Computed values

tetragonal Pu₅AgHg₂ (#139) by r2SCAN → E_form -0.23 eV per atom
Li5Mn7O16 (R3) by r2SCAN+U → E_form -2.07 eV per atom
orthorhombic YAl₂N₃ (#36) by HSE06 → theoretical smallest direct gap 3.55 eV
orthorhombic Zr₃O (#74) by r2SCAN → incompressibility 140 GPa